{"compound": "potassium azide (KN₃)", "space_group": "R3̄m, No. 166", "method": "LDA", "mean electronic relative permittivity": 2.232, "long-wavelength refractive index (mean over directions)": 1.494, "birefringence (extraordinary less ordinary index)": 0.379, "lowest optical phonon at the zone centre (negative if imaginary) [cm⁻¹]": 145.6, "expt.": "KN3 (I4/mcm): electronic permittivity 2.3, size of the birefringence 0.14 (at 589 nm, approximate value)"}
{"compound": "ScRhNiIn", "space_group": "F4̄3m, No. 216", "method": "GGA-PBEsol", "volume [Å³/atom]": 16}
{"compound": "Ti₂ZnN", "space_group": "C2/m, No. 12", "method": "HSE", "density of states within about 0.4 eV of the Fermi level [states/eV per atom]": 0.397}
{"compound": "ordered Sn₀.₅Si₀.₅O₂", "space_group": "Cmmm, No. 65", "system": "at 15 gigapascals", "method": "PET-OMat-S+D3(BJ) (machine-learned potential)", "mean lattice thermal conductivity at 300 K [W/(m K)]": 36.80, "mean lattice thermal conductivity at 300 K with a single isotope of each element [W/(m K)]": 38.43}
{"compound": "CdZn₅S₅Se", "space_group": "P3m1, No. 156", "method": "r2SCAN-L", "volume [Å³/atom]": 21}
{"compound": "ScNbIn", "space_group": "I4mm, No. 107", "method": "GGA-PBEsol", "volume [Å³/atom]": 20}
{"compound": "CdAgCu", "space_group": "I4mm, No. 107", "method": "PET-OMAD-S (machine-learned potential)", "remark": "doubtful: it relaxed to a cell whose proportions differ from the given one's by over 8%", "elastic constant C44 [GPa]": 61.83, "Poisson's ratio (Hill average)": 0.400}
{"compound": "NaAlPb2O6", "space_group": "R3", "method": "rev-vdW-DF2+U", "calculated smallest direct gap [eV]": 0.816}